DFT results

[rev-vdW-DF2] Ta(CH₃)I₄ on Al-terminated Al₃Ta(110): shortest bond from adsorbate Ta to surface Al = 2.89 Å, shortest bond from adsorbate I to surface Al = 2.68 Å, Ta-C bond length within the adsorbate = 2.28 Å, C-H bond length within the adsorbate = 1.10 Å, longest Ta-I bond length within the adsorbate = 3.02 Å